crystal	symmetry	case	method	remark	result
zircon-type hafnium(IV) silicate	-	Ti_Hf-Va_O complex, charge -1, spin 1/2, about Cs symmetry, nucleus: O with 1 Si at 1.61 Å, 1 Ti at 2.13 Å and 1 Hf at 2.20 Å, 2.13 Å from the atom with the most spin, mean of 2 alike	DD-PBE0 on HSE06 geometries	-	¹⁷O isotropic hyperfine coupling constant 4.91 MHz; anisotropic ¹⁷O hyperfine coupling constant b (A∥ = a + 2b) -1.90 MHz; net spin within the atom's Voronoi cell 0.019 electrons
tetragonal strontium titanium trioxide	I4/mcm	vanadium incorporated on the titanium sublattice, charge -1, spin 1, about C1 symmetry, nucleus: O with 1 Ti at 1.93 Å, 1 V at 1.96 Å and 4 Sr at 2.68 to 2.81 Å, 1.96 Å from the atom with the most spin	DFT-HSE06	some of the distortion may be the host's own	¹⁷O isotropic hyperfine coupling constant 3.43 MHz; anisotropic ¹⁷O hyperfine coupling constant b (A∥ = a + 2b) -1.71 MHz; quadrupolar coupling constant χ of oxygen-17 -1.40 MHz; quadrupole asymmetry parameter 0.65; net spin within the atom's Voronoi cell 0.012 electrons; net s-electron spin within the atom's projector augmented-wave sphere -0.001 electrons
bixbyite diindium trioxide	Ia3̄	Mo_In-Va_In complex, charge +1, spin 1/2, on the In site with 6 O at a mean 2.18 Å and the In site with 6 O at a mean 2.19 Å, about C1 symmetry, nucleus: O with 4 In at 2.16 to 2.22 Å, 2.66 Å from the atom with the most spin	r2SCAN on HSE06 geometries	this charge is never the stable one; in a test radical the isotropic part was over 25% off the all-electron value	¹⁷O isotropic hyperfine coupling constant -8.91 MHz; anisotropic ¹⁷O hyperfine coupling constant b (A∥ = a + 2b) -13.2 MHz
monoclinic HfO2	P21/c	Os on Hf's site, charge 0, spin 1, about C1 symmetry, nucleus: O with 1 Os at 1.94 Å and 2 Hf at 2.06 to 2.17 Å, 1.94 Å from the atom with the most spin	PBEsol on HSE06 geometries	-	¹⁷O isotropic hyperfine coupling constant -2.21 MHz; anisotropic ¹⁷O hyperfine coupling constant b (A∥ = a + 2b) -5.32 MHz; quadrupolar coupling constant χ of oxygen-17 -3.68 MHz; net spin within the atom's Voronoi cell 0.130 electrons
C-type yttrium sesquioxide	-	Al_Y-Oᵢ complex, charge +1, spin 1/2, on the Y site with 6 O at a mean 2.28 Å, about C1 symmetry, nucleus: O with 4 Y at 2.23 to 2.33 Å, 2.78 Å from the atom with the most spin	r2SCAN on HSE06 geometries	this charge is never the stable one; in a test radical the isotropic part was over 25% off the all-electron value	¹⁷O isotropic hyperfine coupling constant -7.61 MHz; anisotropic ¹⁷O hyperfine coupling constant b (A∥ = a + 2b) -8.09 MHz
β-gallium sesquioxide	-	C_O-Ti_Ga complex, charge 0, spin 1/2, on the Ga site with 6 O at a mean 2.00 Å and the O site with 3 Ga at a mean 1.87 Å, about Cs symmetry, nucleus: O with 3 Ga at 1.87 to 2.08 Å and 1 Ti at 2.14 Å, 2.86 Å from the atom with the most spin, mean of 2 alike	DFT-HSE06	this charge is never the stable one	¹⁷O isotropic hyperfine coupling constant -3.94 MHz; anisotropic ¹⁷O hyperfine coupling constant b (A∥ = a + 2b) -1.84 MHz; quadrupolar coupling constant χ of oxygen-17 -2.57 MHz; quadrupole asymmetry parameter 0.54; net spin within the atom's Voronoi cell 0.010 electrons; l = 1 component of the spin population in the atom's PAW sphere 0.006 electrons
alpha-quartz germanium(IV) oxide	P3₁21	point defect Y_Ge, charge +1, spin 1, about C1 symmetry, nucleus: O with 1 Ge at 1.78 Å, with the most spin	r2SCAN on HSE06 geometries	a lower, rearranged state exists; the ground state is unsure; in a test radical the isotropic part was over 25% off the all-electron value	¹⁷O isotropic hyperfine coupling constant -49.9 MHz; anisotropic ¹⁷O hyperfine coupling constant b (A∥ = a + 2b) -65.4 MHz
HfZrO4	Pc	W on Hf's site next to Y on Zr's site, polar orthorhombic phase, Hf and Zr in alternate (001) planes, charge -1, spin 1, about C1 symmetry, nucleus: O with 1 W at 2.08 Å, 2 Zr at 2.14 to 2.25 Å and 1 Hf at 2.26 Å, 2.08 Å from the atom with the most spin	PBEsol on HSE06 geometries	-	¹⁷O isotropic hyperfine coupling constant 1.13 MHz; anisotropic ¹⁷O hyperfine coupling constant b (A∥ = a + 2b) 2.53 MHz; quadrupolar coupling constant χ of oxygen-17 -2.57 MHz; net spin within the atom's Voronoi cell 0.069 electrons
α-aluminum(III) oxide	R3̄c	Ga_Al-Hᵢ complex, charge 0, spin 1/2, about C3 symmetry, nucleus: O with 3 Al at 1.85 to 1.95 Å, 1 Ga at 1.93 Å and 1 H at 2.07 Å, 2.07 Å from the atom with the most spin, mean of 3 alike	DFT-HSE06	this charge is never the stable one	¹⁷O isotropic hyperfine coupling constant -41.7 MHz; anisotropic ¹⁷O hyperfine coupling constant b (A∥ = a + 2b) -11.4 MHz; quadrupolar coupling constant χ of oxygen-17 2.61 MHz; quadrupole asymmetry parameter 0.70; net spin within the atom's Voronoi cell 0.061 electrons; net s-electron spin within the atom's projector augmented-wave sphere 0.005 electrons
monoclinic zirconium(IV) oxide	-	Ta_Zr-Y_Zr complex, charge +1, spin 1/2, about C1 symmetry, nucleus: O with 2 Zr at 2.17 to 2.19 Å and 1 Y at 2.36 Å, with the most spin	PBEsol on HSE06 geometries	-	¹⁷O isotropic hyperfine coupling constant -17.6 MHz; anisotropic ¹⁷O hyperfine coupling constant b (A∥ = a + 2b) -71.7 MHz; quadrupolar coupling constant χ of oxygen-17 -8.21 MHz; net spin within the atom's Voronoi cell 0.497 electrons
magnesium monoxide (MgO)	-	point defect Cd_Mg, charge +1, spin 1/2, about D2h symmetry, nucleus: O with 5 Mg at 2.03 to 2.12 Å and 1 Cd at 2.22 Å, 3.08 Å from the atom with the most spin, mean of 2 alike	DD-PBE0 on HSE06 geometries	-	¹⁷O isotropic hyperfine coupling constant 7.77 MHz; anisotropic ¹⁷O hyperfine coupling constant b (A∥ = a + 2b) -0.17 MHz; quadrupolar coupling constant χ of oxygen-17 -0.80 MHz; net spin within the atom's Voronoi cell -0.004 electrons
rutile TiO2	P42/mnm	Ir on Ti's site, charge +3, spin 1, about D2h symmetry, nucleus: O with 3 Ti at 1.93 to 2.01 Å, 3.5 Å from the atom with the most spin, mean of 4 alike	PBEsol on HSE06 geometries	the ground state is unsure	¹⁷O isotropic hyperfine coupling constant -0.35 MHz; anisotropic ¹⁷O hyperfine coupling constant b (A∥ = a + 2b) -1.16 MHz; net spin within the atom's Voronoi cell 0.014 electrons
zinc monoxide (ZnO)	-	Ag_Zn-Va_Zn complex, charge +1, spin 1, about C1 symmetry, nucleus: O with 3 Zn at 1.92 to 1.93 Å, 3.45 Å from the atom with the most spin	r2SCAN on HSE06 geometries	the ground state is unsure; in a test radical the isotropic part was over 25% off the all-electron value	¹⁷O isotropic hyperfine coupling constant -7.30 MHz; anisotropic ¹⁷O hyperfine coupling constant b (A∥ = a + 2b) -7.93 MHz
quartz (silicon(IV) oxide)	P3₂21	Ge_Si-Cuᵢ complex, charge +2, spin 1/2, about C1 symmetry, nucleus: O with 1 Si at 1.68 Å, 1 Ge at 1.78 Å and 1 Cu at 2.16 Å, 2.16 Å from the atom with the most spin	DD-PBE0 on HSE06 geometries	-	¹⁷O isotropic hyperfine coupling constant -26.5 MHz; anisotropic ¹⁷O hyperfine coupling constant b (A∥ = a + 2b) -5.93 MHz; net spin within the atom's Voronoi cell 0.028 electrons
hexagonal lanthanum sesquioxide	P3̄m1	point defect Sc_La, charge +1, spin 1/2, about Cs symmetry, nucleus: O with 4 La at 2.38 to 2.46 Å, 3.0 Å from the atom with the most spin, mean of 2 alike	PBEsol on HSE06 geometries	-	¹⁷O isotropic hyperfine coupling constant -2.00 MHz; anisotropic ¹⁷O hyperfine coupling constant b (A∥ = a + 2b) -6.91 MHz; quadrupolar coupling constant χ of oxygen-17 -1.04 MHz; net spin within the atom's Voronoi cell 0.044 electrons
sinoite (disilicon dinitride oxide)	-	point defect Cr_Si, charge +1, spin 1/2, about C1 symmetry, nucleus: O with 1 Si at 1.65 Å and 1 Cr at 1.70 Å, 1.7 Å from the atom with the most spin	DD-PBE0 on HSE06 geometries	-	¹⁷O isotropic hyperfine coupling constant 3.60 MHz; anisotropic ¹⁷O hyperfine coupling constant b (A∥ = a + 2b) -6.20 MHz; quadrupolar coupling constant χ of oxygen-17 -4.14 MHz; net spin within the atom's Voronoi cell 0.010 electrons
rutile SnO2	P42/mnm	Hg on Sn's site, charge 0, spin 1, about D2h symmetry, nucleus: O with 2 Sn at 2.04 Å and 1 Hg at 2.13 Å, 2.13 Å from the atom with the most spin, mean of 2 alike	DFT-HSE06	-	¹⁷O isotropic hyperfine coupling constant -36.4 MHz; anisotropic ¹⁷O hyperfine coupling constant b (A∥ = a + 2b) -17.6 MHz; quadrupolar coupling constant χ of oxygen-17 8.53 MHz; quadrupole asymmetry parameter 0.57; net spin within the atom's Voronoi cell 0.206 electrons; net s-electron spin within the atom's projector augmented-wave sphere 0.010 electrons